DFT results

Calculations on undissociated screw dislocation with interstitial F at its core, in gallium(III) arsenide in F-43m, cubic (Burgers vector 1/2⟨110⟩, line along ⟨110⟩, core structure: glide set, reconstructed with a double period, one defect per 16.0 Å of line) with DFT-r2SCAN yield a distance between F and its closest neighboring atom at the core, charge +1 of 1.98 Å, a Löwdin charge on F at the dislocation core in charge state +1 of -0.46 e, a distance from the dislocation core center to the most stable site, q = +1 of 0.7 Å and an excess Voronoi cell volume in the defect-free core at its preferred segregation site (charge state +1) of 3.7 %.